Simulation summary

pair of neutral B and Ta atoms in vacuum, lowest-energy spin-unrestricted solution found by scalar-relativistic CCSD(T) (remark: less sure, as one determinant describes the pair poorly; unlike r2SCAN's) -> net number of unpaired spins (1.3 Å apart) 0.00, net number of unpaired spins (1.4 Å apart) 0.00
clean Mo(110) surface, tetrakis(dimethylamido)hafnium adsorbed on a full inhibitor layer of pyridine (bound by pyridine → C5H4N* + ½ H2; 4.6 per nm²), less one molecule per cell,, supercell area 1.54 nm², p_gas = 10 Pa by transition-state theory on optB88-vdW//r2SCAN+rVV10 (remark: not checked against measurements; with estimated vibrations) -> log10 of the equilibrium fractional coverage by the intact molecule, ignoring reactions (250 °C) -8.4
vapor-phase SiH2 insertion into a bond of SiH4 producing Si2H6 by CCSD(T)//ωB97X-D3(BJ) (remark: the same calculation in ωB97M-V missed its lab check on activation energies; part of the path wasn't followed, so the barrier may be higher) -> transition-state enthalpy at 298 K (relative to the separated reactants, singlet path) -28.5 kJ/mol
tetragonal rutile SnO2, O_i, charge 0, C2 symmetry, local vibrational mode: the only one, mainly a stretch of O-O by r²SCAN -> share of the mode's kinetic energy (on the defect's O) 0.49, share of the mode's kinetic energy (on an O 1.49 Å from the defect's O) 0.49, angle of the motion from the c axis (for the defect's O) 46 degrees
amorphous In2O3, In atom (bonded to 5 O; 3.23 Å from the defect) at interstitial H (charge +1; as a hydroxyl; nearest metals In at 2.9 Å, In at 2.9 Å, In at 2.9 Å, In at 3.1 Å and In at 3.1 Å) by r²SCAN (remark: not checked against measurements; a learned potential made the glass; without the cell's charged background, about 0.2 eV higher per unit of positive charge; with the core hole its sign may differ) -> initial-state In 1s binding-energy shift (relative to its element's mean in the defect-free film) -0.06 eV, initial-state In 1s binding-energy shift (relative to the same atom without the defect) 0.04 eV
amorphous gallium zinc oxide (5:1 Ga:Zn) with one O replaced by N, at the oxygen site bound to gallium at 1.80 and 1.83 Å and to zinc at 2.03 Å before defect formation by HSE06 (relaxed in HSE06) (remark: a learned potential made the glass; not checked against measurements, and a related check on crystals missed; one site in one model) -> reaction energy of filling the O vacancy (negative if favourable) (from ½N2, charge 0 when empty and -1 when filled, Fermi level at the conduction band minimum) 0.36 eV, reaction energy of filling the O vacancy (negative if favourable) (from ½N2, charge +2 when empty and -1 when filled, Fermi level at the conduction band minimum) -1.59 eV
amorphous GaF3, reaction Ga(acac)2* + F* + Sn(acac)2(g) → Ga(acac)3* + SnF(acac)(g) at a top Ga atom (originally bonded to 5 F), 1.39 nm² cell by RPBE//r2SCAN+rVV10 (remark: not checked against measurements; a state may be metastable; crowded by its periodic images; one site of one small amorphous model) -> reaction energy of the ligand's uptake 0.70 eV
slab model of the orthorhombic Pca21 Hf0.5Zr0.5O2 (001) surface (free-standing, 8 cation layers), P ∥ c, alt. Hf/Zr planes, F⁻ ads. on (+) face, O swapped for F on (−) face, 1 each per 26 Å² by r2SCAN+rVV10 (remark: not checked against measurements; the k-mesh can miss a band edge) -> ionisation energy (polarization's positive face) 6.56 eV, ionisation energy (polarization's negative face) 7.33 eV, electron affinity (polarization's positive face) 2.68 eV, electron affinity (polarization's negative face) 3.45 eV, calculated band gap (counting any surface states) 3.88 eV
an extra Al atom in fluorosilicate glass (SiOF) with 7% F, charge +2, Fermi level at mid-gap, mean over cells' lowest sites by r2SCAN+rVV10 on r2SCAN geometries (remark: not checked against measurements; the glass is a bond-switching model) -> solution energy (against bulk Al) 2.97 eV, solution energy (against a free Al atom) -0.77 eV
a 6-atom Pt cluster on Si(111), with one CH3 on each top Si atom, unreacted with the surface by GGA-PBEsol (remark: the same calculation in r2SCAN+rVV10 missed its lab check; may include a change of the surface itself; a larger cell may hold a lower, longer shape; rests on an intact structure that is metastable against reacting with the surface) -> energy of the heaped or upright form less the flat-lying form -0.74 eV
monoclinic HfO2 in P21/c, Sr_Hf, N↑ − N↓ equivalent to 1 μB at q = -1 and 0 μB at q = -2 by HISS (remark: one charge is never the lowest (negative U); the host also self-traps holes; such values missed their lab check) -> vertical emission energy if radiative (hole capture at charge -2) 0.13 eV, vertical photoionization energy (hole release from charge -1) 3.34 eV
Si (Fd-3m) with In on 0.463% of the Si sites (2.3×10²⁰ cm⁻³), periodic array of neutral dopants, at the undoped r2SCAN lattice, no spin-orbit coupling by LAK on r2SCAN geometries (remark: not checked against measurements) -> shift of the valence band edge on doping (aligned at the host's cores) 0.099 eV, spectral weight kept by the valence band edge 81 %, share of the valence band edge on In 6.1 %, shift of the conduction band edge on doping (aligned at the host's cores) 0.016 eV, spectral weight kept by the conduction band edge 99 %, share of the conduction band edge on In 0.4 %
shorted capacitor of wurtzite Al0.67Sc0.33N (0001) on Ti-ended TiN(111) and under Al(111), 8 cation planes thick, ordered alloy with zigzag chains of the rarer cation, rock-salt TiN and fcc Al strained to fit the film, abrupt single-domain model by r2SCAN+rVV10 (remark: not checked against measurements) -> lower principal strain of the bottom electrode to fit the film (positive if tensile) -5.6 %, higher principal strain of the bottom electrode to fit the film (positive if tensile) -5.1 %, lower principal strain of the top electrode to fit the film (positive if tensile) 0.0 %, higher principal strain of the top electrode to fit the film (positive if tensile) 0.5 %
(101) surface of α-cristobalite SiO2 with a single-silanol density of 4.9 nm⁻², etch step (*O)3SiF + HF(g) + MeOH(g) → (*O)2SiF2 + *OH + CH3OH(g) (HF breaking the Si-O back bond, with MeOH as the proton's relay), periodic slab with a lateral area of 1.63 nm² by HSE06-D3(BJ)//r2SCAN+rVV10 with a CCSD(T) cluster correction (remark: not checked against measurements; a better way to the gas may need less) -> desorption energy of the gaseous product 0.59 eV
antipolar o-HfO2 (Pbca) with uncompensated V_O on 3.12% of O sites, supercell of Hf32O62, σ_ij = 0 for all components by r2SCAN+rVV10 -> volume per cation site 32.74 Å³
Co1 Ge2 Y1 in Cmcm, geometry optimized at the r²SCAN level, axis convention c < a < b by r2SCAN+SOC + Boltzmann transport with a constant relaxation time (remark: the same calculation in r2SCAN missed its lab check on Hall coefficients for a constant mean free path; so anisotropic that a polycrystal's value can lie far from the mean) -> ordinary weak-field Hall coefficient at 295 K (negative if electron-like) (field along a) 2.79 ×10⁻¹⁰ m³/C, ordinary weak-field Hall coefficient at 295 K (negative if electron-like) (field along b) 0.607 ×10⁻¹⁰ m³/C, ordinary weak-field Hall coefficient at 295 K (negative if electron-like) (field along c) 1.32 ×10⁻¹⁰ m³/C, ordinary weak-field Hall coefficient at 295 K (negative if electron-like) (averaged over directions) 1.57 ×10⁻¹⁰ m³/C